Within hybrid DFT (HSE06), a (101̄1)-oriented surface of black dioptase (copper metasilicate) (Cu termination above 2 O, from the bulk band edges) is found to have an ionization potential of 7.62 eV.